Calculated properties

CeZnIn (P6_3/mmc)
functional: HISS
DOS near EF (about ±0.2 eV): 0.488 states/eV per atom
spin polarisation near the Fermi level: 31.98 %
max. atomic spin moment ms: 1.121 Bohr magnetons

CdSb2SeSCl2 (Cm)
functional: HSE06
computed bandgap: 0.00 eV

Hf3Ru2Ni (I4/mmm), I4/mmm site ordering, fraction of unlike pairs = 56%
functional: HSEsol
DOS near EF (about ±0.4 eV): 0.430 states/eV per atom

CrPt3 (I4/mmm), opposite spins on successive (001) layers
functional: MVS
net magnetic moment μ: 0.00 Bohr magnetons per atom
expt.: CrPt3 (Cu3Au type, Pm-3m): saturation moment per atom 0.545 μB (0 K, ordered state)